crystal  case  method  remark  result
reaction (Cp)* → CHCHCHCHCH* on Ni/Si-terminated NiSi(111)  -  rev-vdW-DF2  not checked against measurements  reaction energy with each species adsorbed separately 0.45 eV
otherwise clean Si(001)-2×1, with its top two layers of Ge  reaction H* + H* → H2(g) (recombinative desorption) at neighbouring atoms of two dimers in one row (Ge-H and Ge-H), 2.36 nm² cell  r2SCAN+rVV10  not checked against measurements; the reference surface relaxed to a lower form  overall reaction energy, products separated 0.95 eV; surface reaction energy excluding product desorption 0.87 eV; desorption energy of the volatile product 0.08 eV
bare Mo(110)  reaction Mo(cht)(CO)3 → Mo(cht)(CO)2* + CO* (Mo(cht)(CO)3 = tricarbonyl(cycloheptatriene)molybdenum) at a full inhibitor layer of aniline (bound by aniline → C6H6N* + ½ H2; 2.6 per nm²), 1.54 nm² cell  rev-vdW-DF2//r2SCAN+rVV10  not checked against measurements  ΔEr for forming the adsorbed products from the non-interacting reactants -0.08 eV
NH(a) → H(a) + N(a) on the Ir(111) surface with a preadsorbed NH layer of areal density 5.8 nm⁻²  1.03 nm² cell  optB88-vdW//rev-vdW-DF2  not checked against measurements  reaction energy with each species adsorbed separately 0.01 eV
the reaction SiHCH3* → SiCH3* + H* on W(110)  -  optB88-vdW//rev-vdW-DF2  not checked against measurements  reaction energy with each species adsorbed separately -0.42 eV
the reaction CH2* → CH* + H* on Co/Si-terminated CoSi(100)  -  RPBE//rev-vdW-DF2  not checked against measurements  reaction energy with each species adsorbed separately 0.38 eV
surface reaction SiBrI_ads → SiI_ads + Br_ads on C54-type TiSi2(131) terminated by both Si and Ti atoms (axis convention a < b < c)  -  r2SCAN+rVV10//rev-vdW-DF2  not checked against measurements; a bond is so stretched that an adsorbate may be little more than its pieces; the surface itself rearranges  reaction energy with each species adsorbed separately 0.13 eV
Si22C22O33H66 model of organosilicate glass (SiCOH) with a methyl-to-silicon ratio of 1  reaction Si-CH3 + HCl → Si-Cl + CH4 of one molecule with one Si-CH3 bond, at one 1.85 Å bond picked for a low transition state, with the attacked Si bonded to 2 O and 2 C, and the leaving C to 3 H and 1 Si at angles of 111°, 111° and 113° to the bond  PBE0-D3(BJ) on r2SCAN+rVV10 geometries  the same calculation in r2SCAN+rVV10 missed its lab check on reaction energies; the glass is a bond-switching model  reaction energy (relative to the gas-phase molecule and pristine glass, by-product in the gas phase, negative if exothermic) -1.11 eV
SiHF2(a) → SiF2(a) + H(a) on the Rh(111) facet  -  optB88-vdW//rev-vdW-DF2  not checked against measurements  reaction energy with each species adsorbed separately -0.90 eV
elementary step Si(CH3)3* + * → Si(CH3)2* + CH3* on Ru(0001)  -  rev-vdW-DF2  not checked against measurements  reaction energy with each species adsorbed separately -0.53 eV
the reaction C2H5* → CH3CH* + H* on Si-terminated NbSi2(10-12)  -  rev-vdW-DF2  not checked against measurements  reaction energy with each species adsorbed separately 0.12 eV
dissociation of adsorbed SiH3SiH2 into adsorbed SiH3 and SiH2 on the Si-terminated CoSi2(111) surface  -  rev-vdW-DF2  not checked against measurements; a bond is so stretched that an adsorbate may be little more than its pieces  reaction energy with each species adsorbed separately -0.35 eV
the reaction SiHF3* → SiF3* + H* on Mo/Si-terminated tetragonal MoSi2(110)  -  rev-vdW-DF2  not checked against measurements  reaction energy with each species adsorbed separately -0.12 eV
the reaction (Cp)* → cyclo[CCHCHCHCH]* + H* on Si-terminated ZrSi2(021) (axes c < a < b)  -  optB88-vdW//rev-vdW-DF2  not checked against measurements  reaction energy with each species adsorbed separately -0.52 eV
the reaction C2H5* + O* → CH3CH* + OH* on Co(0001)  -  optB88-vdW//rev-vdW-DF2  not checked against measurements  reaction energy with each species adsorbed separately 0.13 eV
SiIOC(CH3)(CHC(CH3)(O))_ad → SiOC(CH3)(CHC(CH3)(O))_ad + I_ad on RuSi(110) (CsCl prototype, Ru/Si termination)  -  rev-vdW-DF2  not checked against measurements  reaction energy with each species adsorbed separately -0.03 eV
the reaction AlH(CH3)2I* → AlH(CH3)I* + CH3* on Al/Sc-terminated Al3Sc(111)  -  rev-vdW-DF2  this method puts whole depositions too far uphill  reaction energy with each species adsorbed separately -0.08 eV
CH3CH(C)NCHCNCCH2* + O* → CH3CH(C)NCHCNCCH* + OH* on Ni(111)  -  r2SCAN+rVV10//rev-vdW-DF2  not checked against measurements  reaction energy with each species adsorbed separately -0.07 eV
amorphous Al2O3  reaction Al-O + HF → Al-F + H-O of one molecule with one Al-O bond, at one 1.79 Å bond picked as typical, with the attacked Al bonded to 4 O, and the leaving O to 3 Al at angles of 125° and 134° to the bond  PBE0-D3(BJ) on r2SCAN+rVV10 geometries  the same calculation in r2SCAN+rVV10 missed its lab check on reaction energies; a learned potential made the glass; other bonds change too; the search is unsure in glasses with a metal; the molecule falls apart with no barrier; the attacked bond doesn't fully break  ΔrE relative to the infinitely separated molecule and glass, negative if exoergic -0.84 eV
hydrogenated amorphous silicon carbon nitride (SiCN:H) with 39 at.% H (model composition Si36N22C28H54)  reaction Si-C + H2O → Si-OH + H-C of one molecule with one Si-C bond, at one 1.89 Å bond picked for a low product, with the attacked Si bonded to 1 H, 1 N and 2 C, and the leaving C to 1 H and 3 Si at angles of 90°, 110° and 146° to the bond  r2SCAN on r2SCAN+rVV10 geometries  the same calculation in r2SCAN+rVV10 missed its lab check on reaction energies; the glass is a bond-switching model  ΔrE relative to the infinitely separated molecule and glass, negative if exoergic -2.01 eV
amorphous SiO2 with 4.1 OH per nm²  etch step (*O)SiCl3 + HCl(g) + H2O(g) → *OH + H2O(g) + SiCl4(g) (HCl breaking the last Si-O back bond, with H2O as the proton's relay; once the site has reacted with 2 HCl), at the Si that starts bonded to O at 1.61, Cl at 2.01, Cl at 2.03 and Cl at 2.04 Å, whose 1.61 Å bond breaks, 1.45 nm² cell  rev-vdW-DF2//r2SCAN+rVV10  not checked against measurements; one patch of a glass that a learned potential made; one site of one small amorphous model; the surface is metastable, as it has a lower form  ΔE_rxn with reactants and products at infinite separation 0.20 eV; final-state energy relative to the separated reactants (products still adsorbed) -0.37 eV; ΔE_des for removal of both gas-phase products 0.57 eV
a-Ga2O3  reaction Ga-O + H2O → Ga-OH + H-O of one molecule with one Ga-O bond, at one 1.79 Å bond picked for a low product, with the attacked Ga bonded to 4 O, and the leaving O to 2 Ga at an angle of 103° to the bond  PBE0-D3(BJ) on r2SCAN+rVV10 geometries  the same calculation in r2SCAN+rVV10 missed its lab check on reaction energies; a learned potential made the glass; other bonds change too; the search is unsure in glasses with a metal; the attacked bond doesn't fully break  ΔrE relative to the infinitely separated molecule and glass, negative if exoergic -1.13 eV
bare aluminum (111) facet  etch step XeF2(g) → F (on 1 Al) + XeF (on 1 Al) (XeF2 breaking its Xe-F bond), 1.10 nm² cell  rev-vdW-DF2//r2SCAN+rVV10  not checked against measurements  ΔE_rxn (separated reactants → product) -3.18 eV
clean TiN(100)  reaction TiCl4 → TiCl3* + Cl* at a full inhibitor layer of acetic acid (bound by AcOH → C2H3O2* + ½ H2; 5.6 per nm²), less one molecule per cell,, 1.78 nm² cell  r2SCAN+rVV10  not checked against measurements  ΔEr for forming the adsorbed products from the non-interacting reactants -1.59 eV
elementary step Al(CH3)I* + * → Al(CH3)* + I* on Al3Ta(110) with Al termination  -  RPBE//rev-vdW-DF2  this method puts whole depositions too far uphill  reaction energy with each species adsorbed separately 0.24 eV
Si(110) surface with each topmost Si atom bonded to one H atom  etch step (*Si)(*SiH)2SiH + H(g) → (*SiH)2SiH2 + *Si• (H• breaking the Si-Si back bond), 1.25 nm² cell  HSE06-D3(BJ)//r2SCAN+rVV10 with a ωB97M-V cluster correction  not checked against measurements  ΔE (separated reactants → product) -0.93 eV
BPSG with an atomic ratio B:P:Si = 3:2:14 (modeled as Si28B6P4O75)  reaction P-O + H2 → P-H + H-O of one molecule with one P-O bond, at one 1.58 Å bond picked for a low transition state, with the attacked P bonded to 4 O, and the leaving O to 1 P and 1 Si at an angle of 122° to the bond  rev-vdW-DF2 on r2SCAN+rVV10 geometries  the same calculation in r2SCAN+rVV10 missed its lab check on reaction energies; the glass is a bond-switching model; includes a settling of the glass itself  ΔrE relative to the infinitely separated molecule and glass, negative if exoergic 0.09 eV
amorphous SiBCN with 8 at.% H (Si28B24N54C8H10 model)  reaction Si-N + HF → Si-F + H-N of one molecule with one Si-N bond, at one 1.78 Å bond picked as typical, with the attacked Si bonded to 4 N, and the leaving N to 3 Si at angles of 111° and 122° to the bond  r2SCAN+rVV10  this method missed its lab check on reaction energies; the glass is a bond-switching model; this glass's gap and easiest reactions may be those of defects  ΔrE relative to the infinitely separated molecule and glass, negative if exoergic -0.79 eV
the reaction Ta(NH3)Cl3* → TaCl3* + NH3* on N-terminated ε-TaN(10-11)  -  r2SCAN+rVV10//rev-vdW-DF2  this method puts whole depositions too far uphill  reaction energy with each species adsorbed separately -0.50 eV
the reaction Co(iPr-amd)* + H* → Co* + HiPr-amd* on Al/Co-terminated CoAl(110)  HiPr-amd: N,N'-diisopropylacetamidine, iPr-amd: N,N'-diisopropylacetamidinate  optB88-vdW//rev-vdW-DF2  this method puts whole depositions too far uphill; the program warned about an electronic state  reaction energy with each species adsorbed separately 0.70 eV
reaction SiH3N(CH3)2(a) → SiH2N(CH3)2(a) + H(a) on IrSi(011), Si termination, b < a < c axis convention  -  RPBE//rev-vdW-DF2  not checked against measurements; a pose with a barely broken bond is lower  reaction energy with each species adsorbed separately -1.40 eV
amorphous WO3 with 4.1 OH per nm² (a model of tungsten's native oxide)  reaction O-H* + Hf(MeCp)2Me(OMe) → O-Hf(MeCp)2Me* + MeOH (Hf(MeCp)2Me(OMe) = methoxo(methyl)bis(methylcyclopentadienyl)hafnium), 1.46 nm² cell  rev-vdW-DF2//r2SCAN+rVV10  not checked against measurements; one patch of a glass that a learned potential made  ΔEr for forming the adsorbed products from the non-interacting reactants -1.23 eV; reaction energy between isolated reactants and isolated products -0.72 eV; ΔE_des (gaseous product) 0.51 eV